Within r²SCAN, the YCaTeSe(11-20) surface (space group R3m) (8.4-Å-thick slab) is found to have a work function of 2.74 eV.
Within r²SCAN, the (110) surface of HfNb2CN2 (space group I4mm) (8.9 Å film) is found to have a surface energy of 1.58 J/m2.